Task: estimate the DD-PBE0 on HSE06 geometries result for Cd on Al's site in wurtzite AlN (space group P63mc) (charge +1, spin 1, about C1 symmetry, nucleus: Al with 4 N at 1.87 to 1.89 Å, 1.89 Å from the atom with the most spin, the lower in isotropic coupling's size of 2 such) (remark: the isotropic part lacks core polarization).
Answer: isotropic hyperfine parameter a for ²⁷Al -10.8 MHz and axial part b of the aluminum-27 hyperfine interaction (A∥ = A$_{iso}$ + 2b) 0.29 MHz

Q: What does ωB97M-V/SMD//B3LYP-D4 with no outer waters give for the aqueous conversion of [Y(C6H6O7)(H2O)5]⁺ (square antiprismatic, singlet, ligand bound by 1 alcohol OH and 2 carboxyl O, protonated at carboxyl O and coordinated alcohol O) to [Y(C6H6O7)(H2O)4]⁺ (capped trigonal prismatic, singlet, ligand bound by 1 alcohol OH and 2 carboxyl O, protonated at carboxyl O and coordinated alcohol O) (balanced by liquid water; ligand, in any protonation state: citrate) (remark: not checked against measurements)?
A: The ΔG° at 25 °C is 15.1 kJ/mol.

Q: What does HSE06 on r2SCAN geometries give for a Zn atom (bonded to 4 O; 3.67 Å from the defect) at an O vacancy holding one H (charge -1; as H on metal; the missing O was bonded to 4 In; nearest metals In at 1.7 Å, In at 2.4 Å, In at 2.4 Å, In at 2.8 Å and Zn at 3.4 Å) in amorphous indium-zinc oxide (5:1 In:Zn) (remark: such values missed their lab check; a learned potential made the glass; metals trap two of the electrons, and in HSE06 such forms are almost never as stable as charge +1)?
A: The electric quadrupole interaction constant C_Q(⁶⁷Zn) is -25.3 MHz.

Task: estimate the r2SCAN+rVV10 on rev-vdW-DF2 geometries result for an ordered monolayer of the carboxylic acid C12H25NO2 (R-COOH → RCOO* + ½ H2, R = 11-aminoundecyl) on bare Pt(111) substrate (remark: this kind of calculation missed its lab check).
Answer: SAM packing density with the lowest energy per adsorbate (3.75 vs 4.28 vs 5) 4.28 molecules/nm²

Q: What does RPBE//rev-vdW-DF2 give for CH$_3$CH(CH$_3$)CH$_3$* dissociation to CH$_3$C(CH$_3$)CH$_3$* + H* on the RuAl(110) surface exposing both Al and Ru?
A: The transition-state energy relative to the gas-phase reactant is 1.36 eV.

Task: estimate the r2SCAN+rVV10//rev-vdW-DF2 result for the reaction Al(C2H5)2(CH3O)* → Al(C2H5)2* + CH3O* on Al-terminated D023-ZrAl3(110) (remark: the same calculation in rev-vdW-DF2 missed its lab check; a reactant or product has no intact minimum).
Answer: transition-state energy relative to the adsorbed reactant 0.57 eV and transition-state energy relative to the gas-phase reactant -1.71 eV

Task: estimate the RPBE ΔSCF on r2SCAN+rVV10 geometries result for an O atom (bonded to C and Al; accepting an H bond from N) of intact adsorbed AlMe2(OiPr) on NH-terminated TiN(111) (1 ML of NH on the sites of the next N layer) (θ = 1.08 nm⁻²) (remark: not checked against measurements; an idealized termination; the hole is probably overscreened in this small cell).
Answer: core-level O 1s binding-energy shift (relative to O bonded to C and Al in gaseous AlMe2(OiPr), after adding the adsorbate-free surface's work function) -3.09 eV

Task: estimate the DFT-HSE06 result for a carbon–carbon defect pair (C$_{\mathrm{Ge}}$–C$_{\mathrm{Ge}}$) in diamond-cubic germanium (net spin moment: 0 μB for charge -2, 1 μB for charge -3, metastable defect configuration for charge -2) (remark: the pair isn't bound at some charges; such barriers missed their lab check, and real ones can be far lower).
Answer: height of the crossing point above the initial-state minimum in the configuration coordinate diagram, electron capture at q = -2 0.00 eV and Marcus electron-capture barrier, q = -2 0.00 eV

Task: estimate the DFT-r2SCAN result for a carbon–tin defect pair (C$_{\mathrm{O}}$–Sn$_{\mathrm{Hf}}$) in monoclinic hafnium(IV) oxide (space group P2$_1$/c) (charge state +2, at the O site coordinated by 3 Hf at 2.04–2.14 Å) (remark: such values missed their lab check, which had only other elements).
Answer: initial-state shift in Hf 4f core-electron binding energy (ΔCEBE) from its perfect-crystal value, for a single atom 2.8 Å from the defect center 0.69 eV, initial-state shift in Hf 4f core-electron binding energy (ΔCEBE) from its perfect-crystal value, for a single atom 3.4 Å from the defect center 0.59 eV and initial-state shift in Hf 4f core-electron binding energy (ΔCEBE) from its perfect-crystal value, for a single atom 3.8 Å from the defect center 0.37 eV

Task: estimate the DD-PBE0 on r2SCAN geometries result for an extra Pt atom in amorphous Si2N2O (charge -1, Fermi level at mid-gap, mean over cells' lowest sites) (remark: not checked against measurements; a learned potential made the glass).
Answer: solution energy relative to a free platinum atom -2.31 eV

Q: What does optB88-vdW//rev-vdW-DF2 give for the elementary step HCOOH* → HCO* + OH* over Mo(110) in the presence of 1.7 preadsorbed C$_6$H$_6$ species per nm² (surface cell area 1.75 nm²) (remark: the same calculation in rev-vdW-DF2 missed its lab check on clean surfaces' barriers)?
A: The transition-state energy relative to the adsorbed reactant is 0.12 eV and the reverse activation barrier from the separately adsorbed products is 1.51 eV.

Q: What does r2SCAN+rVV10 give for the band of the wag of SiH2 bonded to two Ge (one mode per cell) at the reacting site after the step SiH2(g) → SiH2* (at neighbouring atoms of two dimers in one row (bare Ge and bare Ge)) on clean Si(001)-2×1 (2.4 nm² cell) (remark: not checked against measurements; the product may have lower forms)?
A: The I$_{IR}$ per cell (E ⊥ surface) is 0.1 km/mol.

Q: What does r2SCAN ΔSCF on r2SCAN+rVV10 geometries give for a C atom (bonded to O and 2 C, and to O of the surface) of intact adsorbed acetone on clean m-ZrO$_2$($\bar{1}$11) (θ = 0.75 nm⁻²) (remark: not checked against measurements; a bond of the surface opens)?
A: The core-level C 1s binding-energy shift (relative to C bonded to O and 2 C in gaseous acetone) is -1.15 eV, the initial-state part of the C 1s shift (relative to C bonded to O and 2 C in gaseous acetone) is 0.84 eV and the final-state (screening) part of the C 1s shift (relative to C bonded to O and 2 C in gaseous acetone) is -1.99 eV.

Task: estimate the r2SCAN on r2SCAN+rVV10 geometries result for a Co atom (bonded to 10 C) of intact adsorbed CoCp2 on bare Ru(0001) (coverage 0.99 per nm²) (remark: may be in another magnetic state).
Answer: ground-state Bader charge of Co 0.71 e, final-state partial charge on Co from Bader analysis, including the charge of the core hole 0.55 e and ΔN$_{Bader}$ of the adsorbate (core-hole state minus ground state, overestimates charge transfer) 1.10

Task: estimate the ωB97M-V/C-PCM//B3LYP-D4 result for the aqueous-phase reaction SiH$_3$-SiH$_3$ + HF$_2$⁻ (Si–Si cleavage, Si cluster model) (1 further explicit water, etchant at 1 mol/L, associative path) (remark: this method missed its lab check; in ωB97M-V/SMD it lies below a neighboring minimum, so is no barrier from that side; the vibrations don't confirm a saddle; with so few waters the separated reactants lie too high, so the etchant seems too reactive).
Answer: ΔG$_{TS1}$ relative to the sum of the isolated reactants (Si–F bond making, T = 25 °C) 58.9 kJ/mol

Q: What does PBEsol on HSE06 geometries give for La on Zr's site next to Sc on Hf's site in HfZrO4 (space group Pc) (polar orthorhombic phase, Hf and Zr in alternate (001) planes, charge -1, spin 1/2, about C1 symmetry, nucleus: Zr with 7 O at 2.03 to 2.28 Å, 2.09 Å from the atom with the most spin) (remark: this charge is never the stable one; the isotropic part lacks core polarization)?
A: The ⁹¹Zr dipolar hyperfine term T (A∥ = a$_{iso}$ + 2T) is -0.63 MHz.

Task: estimate the DFT-HSE06 result for Cl on C's site next to Ga on Si's site in 4H-SiC (space group P63mc) (4H polytype, charge -1, spin 1/2, on the hexagonal site of C and the hexagonal site of Si, about C1 symmetry).
Answer: total net spin on carbon atoms 0.32 electrons, total net spin on chlorine atoms 0.02 electrons, total net spin on gallium atoms 0.00 electrons and total net spin on silicon atoms 0.66 electrons

Task: estimate the PW6B95-D3(BJ)//ωB97X-D3(BJ) result for the reactant complex of the gas-phase protolysis W(NH2)Br4 + NH3 → W(NH2)2Br3 + HBr (doublet) (remark: not checked against measurements; strong spin-orbit coupling is left out).
Answer: relative enthalpy at 298 K (vs. separated reactants) -98.3 kJ/mol

Task: estimate the HSE06 on r2SCAN geometries result for an O atom (bonded to 2 In and 2 Ga; 3.42 Å from the defect) at interstitial H (charge +1; as a hydroxyl; nearest metals In at 2.5 Å, Ga at 2.5 Å, Ga at 2.7 Å, Ga at 3.1 Å and Ga at 3.1 Å) in amorphous indium-gallium oxide (1:1 In:Ga) (remark: such values missed their lab check; a learned potential made the glass; includes a lasting rearrangement of the glass).
Answer: ¹⁷O C_Q 3.43 MHz

Task: estimate the r2SCAN on r2SCAN+rVV10 geometries result for a Cl atom (in Cl3Si; bonded to Si, and to Ga of the surface) of reacted SiCl4 (split into Cl3Si (on Ga and N) and Cl (on Ga)) on clean GaN(10$\bar{1}$0) slab (θ = 1.01 nm⁻²) (remark: other products may be lower).
Answer: ground-state Bader charge of Cl -0.70 e, final-state partial charge on Cl from Bader analysis, including the charge of the core hole -0.01 e and ΔN$_{Bader}$ of the adsorbate (core-hole state minus ground state, overestimates charge transfer) 0.22

Q: What does PBE0-D3(BJ)/SMD//B3LYP-D4 give for the Ge-Ge bond of Ge(GeH$_3$)$_3$-GeH$_3$, a cluster model of Ge, cleaved in water by acid hydrolysis with H$_3$O⁺ (with 3 extra water molecules treated explicitly, 1 mol L⁻¹ etchant, direct pathway involving no adduct) (remark: this method missed its lab check; ωB97M-V's barriers for Ge and SiGe are far above those from measured etch rates)?
A: The ΔG‡ at 25 °C (maximum rise in G from the reactants or any prior minimum) is 188.9 kJ/mol and the log₁₀(k$_{TST}$/s⁻¹) per bond (25 °C, [etchant] = 1 M) is -20.3.

Q: What does HSE06-D3(BJ)//r2SCAN+rVV10 with a CCSD(T) cluster correction give for the reaction O-H* + O-B(NMe2)2* → (O)2B(NMe2)* + HNMe2 (later ligand exchange; following O-H* + B(NMe2)3 → O-B(NMe2)2* + HNMe2; the grafted B is bonded to one O of the surface) on a-SiO$_2$ at a surface coverage of 4.1 OH/nm² (1.45 nm² supercell) (remark: r2SCAN+rVV10 missed its lab check on barriers; one patch of a glass that a learned potential made)?
A: The reaction barrier is 0.64 eV and the reverse activation barrier E$_a$,r with respect to the adsorbed products is 0.99 eV.

Task: estimate the BEEF-vdW on rev-vdW-DF2 geometries result for an ordered monolayer of the phosphonic acid C6H6F9O3P (R-PO(OH)2 → RPO3H* + H*, R = 1H,1H,2H,2H-perfluorohexyl, H* on a surface anion) on clean monoclinic WO$_3$(001) (3.69 molecules per square nanometre, with 2 in the computational cell) (remark: this kind of calculation missed its lab check; such changes were mostly too negative; protons moved, so the layer isn't quite the equation's product).
Answer: coating-induced work function change Δφ from the vacuum level shift under flat-band conditions -0.29 eV

Task: estimate the CCSD(T)//ωB97X-D3(BJ) result for gaseous SiPhCl3 (name: trichloro(phenyl)silane) (remark: not checked against measurements).
Answer: ionisation energy (vertical) 9.73 eV and adiabatic ionization potential 9.40 eV

Task: estimate the r2SCAN-D4//ωB97X-D3(BJ) result for the gas-phase ligand exchange NbBr5 + BCl3 → NbBr4Cl + BBrCl2 (remark: not checked against measurements).
Answer: relative enthalpy ΔH of the singlet TS in step 1 of 2 at 298 K (separated reactants as zero) 10.1 kJ/mol

Task: estimate the HSE06 on r2SCAN geometries result for an O atom (bonded to 1 Ga and 3 Zn; 3.03 Å from the defect) at an O vacancy holding two H (charge +2; as one H on metal and a hydroxyl; the missing O was bonded to 2 Ga and 1 Zn; nearest metals Ga at 1.9 Å, Ga at 1.9 Å, Ga at 3.5 Å, Zn at 3.8 Å and Ga at 3.8 Å) in amorphous gallium-zinc oxide (1:1 Ga:Zn) (remark: such values missed their lab check; a learned potential made the glass; includes a lasting rearrangement of the glass).
Answer: ¹⁷O C_Q 2.68 MHz

Q: What does rev-vdW-DF2 give for AlH(CH3)2 adsorbed on Al/Ni-terminated NiAl(110) precovered with 2.4 (Cp) per nm² (1.64 nm² cell) (remark: the layer rearranges into a higher form than its reference, and a lower one may exist; the search may have missed a lower arrangement of the layer)?
A: The sum of net atomic Bader charges over the adsorbate is 0.10 e, the change in surface work function after adsorption is 0.20 eV and the ω$_{max}$ of the adsorbate (harmonic) is 2993 cm⁻¹.

Task: estimate the r2SCAN on r2SCAN+rVV10 geometries result for a surface Ge atom (bonded to 3 Si, and to Ga of the adsorbate; 0.3 Å below the adsorbate-free surface's top heavy atom) beside reacted GaEt3 (split into C4H10Ga (on Ge) and C2H5 (on Si)) on uncovered (100) face of Si$_{0.5}$Ge$_{0.5}$, reconstructed into asymmetric dimers with primitive (2×2) periodicity (θ = 0.82 nm⁻²) (remark: one random arrangement of the alloy; other products may be lower).
Answer: ground-state Bader charge of Ge -0.37 e and final-state partial charge on Ge from Bader analysis, including the charge of the core hole -0.94 e

Task: estimate the HISS result for an O vacancy with added H near the interface of amorphous ZrO2 on amorphous Al2O3 (5.2 Å into the amorphous Al2O3 from interface 1) (remark: one site in one model; includes a wider rearrangement of the stack; its depth differs with its charge; not checked against measurements).
Answer: energy released on binding a free H atom, with the Fermi level at the conduction-band minimum of amorphous ZrO$_2$ 3.34 eV

Task: estimate the HISS result for O on C's site in C (space group Fd-3m) (net spin 1 μB at charge +1 and 0 μB at charge 0) (remark: the spin is unsure; may be a broken-symmetry spin state; such values missed their lab check).
Answer: relaxation energy in charge state +1, from the equilibrium geometry of charge state 0 1.01 eV, Huang–Rhys S of the final charge state +1 after a vertical transition at the geometry of charge state 0 12, effective phonon frequency ħΩ for charge state +1 in the +1/0 configuration coordinate diagram 86 meV, relaxation energy in charge state 0, from the equilibrium geometry of charge state +1 1.26 eV, Huang–Rhys S of the final charge state 0 after a vertical transition at the geometry of charge state +1 16 and effective phonon frequency ħΩ for charge state 0 in the +1/0 configuration coordinate diagram 81 meV

Task: estimate the DFT-r2SCAN result for Ge_i in amorphous Zr$_2$Al$_2$O$_7$ (in charge state +2, mean value across supercells) (remark: a learned potential made the glass).
Answer: Bader charge of Ge at the start of migration 1.33 e, N↑ − N↓ in the initial state of migration 0.0 μB, nearest-neighbour distance of Ge in the initial state of migration 1.90 Å and initial-state strain energy of the glass matrix for migration 4.15 eV

Task: estimate the HSE06 on r2SCAN geometries result for a Ga atom (neighbours O at 1.83 and 1.86 Å; H at 1.73 Å; nearest metal Zn at 3.00 Å; 1.73 Å from the defect) with the most spin in its sphere at an O vacancy holding one H (charge 0; as H on metal; the missing O was bonded to 1 Ga and 2 Zn; nearest metals Zn at 1.6 Å, Zn at 1.8 Å, Ga at 2.2 Å, Zn at 3.3 Å and Ga at 3.3 Å) in InGaZnO$_4$ in a low-density amorphous state at 5.53 g/cm³ (remark: not checked against measurements; a learned potential made the glass; this method's Ga and In couplings were 30 to 70% too small in two measured radicals; the isotropic part lacks core polarization; this form is never the stable one in HSE06).
Answer: isotropic ⁶⁹Ga hyperfine interaction A$_{iso}$ 3327 MHz, ⁶⁹Ga principal HFCC (smallest in magnitude) 3242 MHz, intermediate-magnitude principal component of the gallium-69 hyperfine interaction 3247 MHz and ⁶⁹Ga hyperfine principal value (largest in magnitude) 3491 MHz